| Formula | Functional | Result |
|---|---|---|
| CH2C(CH)C(CH2)CH2 adsorbed on Al-terminated RuAl(100) | rev-vdW-DF2 | closest C(ads)–Al(surf) contact 1.98 Å; longest C–C bond in the adsorbed species 1.48 Å |
| cyclo[CH2CHCHCHCHCH] adsorbed on Al-terminated γ-TiAl(110) | rev-vdW-DF2 | closest C(ads)–Al(surf) contact 2.24 Å; longest C–C bond in the adsorbed species 1.52 Å |
| adsorbed CH3 on Al/Rh-terminated RhAl(110) | rev-vdW-DF2 | closest C(ads)–Al(surf) contact 2.21 Å; closest C(ads)–Rh(surf) contact 2.44 Å; C–H bond length in the adsorbate 1.11 Å |
| CH3CH(CH2)CH3 adsorbed on the Al-terminated θ-CuAl2(001) surface | rev-vdW-DF2 | closest C(ads)–Al(surf) contact 2.02 Å; longest C–C bond in the adsorbed species 1.54 Å |